1. Ba2Mg17 intermetallic in R-3m: r2SCAN-L density of states within about 0.4 eV of the Fermi energy 0.519 states/eV per atom
2. orthorhombic CaMoO3, Sb dopant on a Mo site (Sb_Mo), 1 in 8: HISS density of states within about 0.4 eV of the Fermi energy 0.078 states/eV per atom
3. Eu2Ir3Pt in R-3m: GGA-PBEsol density of states within about 0.4 eV of the Fermi energy 2.497 states/eV per atom, near-E_F spin polarization 77.77 %, maximum spin magnetic moment on a single atom 6.420 μB, ΔE_mix vs. Fd-3m EuPt2 and Fd-3m EuIr2 4.984 meV atom⁻¹
4. lanthanum nickel copper germanide La2NiCuGe2 in P-6m2: HSE density of states within about 0.4 eV of the Fermi energy 0.433 states/eV per atom